Simulation summary

We ran rev-vdW-DF2 on the reaction TiCpNCl2* → TiCpNCl* + Cl* on N/Ti-terminated TiN(100) and found that its breaking Ti-Cl bond distance at the TS is 2.71 angstrom, its ν_imag of the transition state (magnitude, slab frozen) is 25 1/cm, its net adsorbate charge at the transition state from Bader analysis is -1.16 e and its zero-point energy contribution to the forward activation barrier is 0.00 eV.
When TiCl4* → TiCl3* + Cl* on Si-terminated C54-TiSi2(111) (8.8 preadsorbed Si/nm²) (supercell area of 1.36 nm²) is calculated with rev-vdW-DF2, the breaking Ti-Cl bond distance at the TS is 2.58 angstrom, the ν_imag of the transition state (magnitude, slab frozen) is 41 1/cm, the net adsorbate charge at the transition state from Bader analysis is -0.43 e and the zero-point energy contribution to the forward activation barrier is -0.01 eV.
We ran rev-vdW-DF2 on the reaction Ti(N(CH3)2)2Cl2* + Al(C2H5)2* → Ti(N(CH3)2)2Cl* + Al(C2H5)2Cl* on Al-terminated γ-TiAl(110) (remark: a reactant or product has no intact minimum) and found that its breaking Ti-Cl bond distance at the TS is 3.45 angstrom, its transition-state Cl–Al distance for the bond being formed is 3.89 angstrom, its ν_imag of the transition state (magnitude, slab frozen) is 78 1/cm and its net adsorbate charge at the transition state from Bader analysis is -2.47 e.
When Ti(N(CH3)2)2Cl2* + AlCl2* → Ti(N(CH3)2)2Cl* + AlCl3* on the Al-terminated Al3Ti(110) surface is calculated with rev-vdW-DF2, the breaking Ti-Cl bond distance at the TS is 3.46 angstrom, the transition-state Cl–Al distance for the bond being formed is 2.37 angstrom, the ν_imag of the transition state (magnitude, slab frozen) is 60 1/cm, the net adsorbate charge at the transition state from Bader analysis is -2.23 e and the zero-point energy contribution to the forward activation barrier is -0.02 eV.